## AgBiS₂ (#186)
r2SCAN results
ΔEf: -0.3 eV per atom
experiment: AgBiS2 (phase not stated): formation enthalpy = -118.6 kJ/mol (298 K, EMF)

## Cu₂Cr₃IrSe₈ (#212), (100) slab
r2SCAN results
r2SCAN molecular adsorption energy of H₂: -0.14 eV